DFT results

Within B3LYP-D4/C-PCM, the earliest intermediate in the solution-phase (aqueous) Si-Si bond cleavage of Si(SiH$_3$)(OH)$_2$-SiH$_3$ (silicon cluster model) by F⁻ (1 further explicit water, etchant at 1 mol/L, associative path; at this point: adduct) is found to have a Si–Si distance to the leaving group of 2.362 Å, a Si–F bond distance (new bond) of 1.829 Å and an entering group–reaction centre–leaving group bond angle of 87 deg.
Within B3LYP-D4/C-PCM, the intermediate in the aqueous oxidation of the Si-Si bond of SiF2-Si on an edge of a ten-atom cage cut from silicon and capped with H, as on a (100) face (a cluster model of silicon) by H2O2 with HF (3 further explicit waters, etchant at 1 mol/L, its parts already together, multistep oxidation; at this point: adduct) is found to have a Si–Si distance to the leaving group of 2.371 Å, a Si–O bond distance (new bond) of 1.856 Å and an entering group–reaction centre–leaving group bond angle of 86 deg.
the first transition state in the aqueous oxidation of the Si-Si bond of SiF3-Si(SiH3)2GeH3 (a cluster model of SiGe) by peracetic acid (3 further explicit waters, etchant at 1 mol/L, multistep oxidation; at this point: Si-O forms and H transfer) was studied in B3LYP-D4/C-PCM, where its Si–Si distance to the leaving group equals 2.332 Å, its imaginary-mode frequency ν$_i$ (magnitude) equals 389 cm⁻¹, its length of the forming Si–O bond equals 2.110 Å and its angle between the forming bond and the leaving-group bond equals 89 deg.
Within B3LYP-D4/C-PCM, the second transition state in the aqueous oxidation of the Si-Si bond of Si(SiH3)F2-SiH3 (a cluster model of silicon) by H2O2 (4 further explicit waters, etchant at 1 mol/L, multistep oxidation; at this point: Si-O forms, Si-Si breaks, O-O breaks and H transfer) is found to have a Si–Si distance to the leaving group of 2.454 Å and an imaginary-mode frequency ν$_i$ (magnitude) of 356 cm⁻¹.
the first transition state in the aqueous cleavage of the Si-Si bond of SiH3-SiH3 (a cluster model of silicon) by F⁻ (no further explicit waters, etchant at 1 mol/L, associative path; at this point: Si-F forms) was studied in B3LYP-D4/C-PCM, where its Si–Si distance to the leaving group equals 2.351 Å, its imaginary-mode frequency ν$_i$ (magnitude) equals 89 cm⁻¹, its length of the forming Si–F bond equals 3.653 Å and its angle between the forming bond and the leaving-group bond equals 71 deg.
the first intermediate in the aqueous cleavage of the Si-Si bond of SiH3-SiH3 (a cluster model of silicon) by OH⁻ (no further explicit waters, etchant at 1 mol/L, associative path; at this point: adduct) was studied in B3LYP-D4/C-PCM, where its Si–Si distance to the leaving group equals 2.565 Å, its Si–O bond distance (new bond) equals 1.802 Å and its entering group–reaction centre–leaving group bond angle equals 177 deg.
Within B3LYP-D4/C-PCM, the first transition state in the aqueous cleavage of the Si-Si bond of SiF3-SiH3 (a cluster model of silicon) by HF with H3O⁺ (3 further explicit waters, etchant at 1 mol/L, its parts already together, associative path; at this point: Si-F forms and H transfer) is found to have a Si–Si distance to the leaving group of 2.331 Å, an imaginary-mode frequency ν$_i$ (magnitude) of 129 cm⁻¹, a length of the forming Si–F bond of 2.264 Å and an angle between the forming bond and the leaving-group bond of 78 deg.
Within ωB97X-D3(BJ), the reactant-complex minimum on the gas-phase potential energy surface for the oxidative addition Mo(C$_6$H$_6$)(CO)$_2$ + Si$_2$H$_6$ → Mo(C$_6$H$_6$)(SiH$_3$)$_2$(CO)$_2$ (2S+1 = 1) is found to have a length of the Si-Si bond cleaved in the reaction of 2.32 Å, a Mayer bond index of the scissile Si–Si bond of 0.95, a Mo–Si bond length (shorter bond formed by the reaction) of 2.50 Å, a Mayer bond order of the shorter Mo-Si bond formed in the reaction of 0.71, a r(Mo–Si) for the longer of the bonds formed in the reaction of 4.09 Å and a Mo-Si Mayer index, longer of the reaction's new bonds of 0.00.
the second saddle point on the aqueous NH$_2$O⁻ cleavage path of the Si-Si bond of SiH(OH)$_2$-SiH$_3$ (cluster model of silicon) (3 further explicit waters, etchant at 1 mol/L, associative path; at this point: Si-Si breaks) was studied in B3LYP-D4/C-PCM, where its Si–Si distance to the leaving group equals 3.033 Å and its imaginary-mode frequency ν$_i$ (magnitude) equals 139 cm⁻¹.
Within B3LYP-D4/C-PCM, TS2 for aqueous F⁻ cleavage of the Si-Si bond of SiH(SiH$_3$)$_2$-SiH$_3$ (silicon cluster model) (1 further explicit water, etchant at 1 mol/L, associative path; at this point: Si-Si breaks) is found to have a Si–Si distance to the leaving group of 4.100 Å and an imaginary-mode frequency ν$_i$ (magnitude) of 49 cm⁻¹.
the second transition state in the aqueous cleavage of the Si-Si bond of Si(OH)3-SiH2CH3 (a cluster model of carbon-doped silicon) by water (3 further explicit waters, in pure water, associative path; at this point: Si-Si breaks and 4 H transfers) was studied in B3LYP-D4/C-PCM, where its Si–Si distance to the leaving group equals 3.276 Å and its imaginary-mode frequency ν$_i$ (magnitude) equals 130 cm⁻¹.
the intermediate in the aqueous cleavage of the Si-Si bond of SiF3-SiH2BH3⁻ (a cluster model of boron-doped silicon) by F⁻ (3 further explicit waters, etchant at 1 mol/L, associative path; at this point: adduct) was studied in B3LYP-D4/C-PCM (remark: continuum solvation is poor at so high a charge), where its Si–Si distance to the leaving group equals 2.347 Å.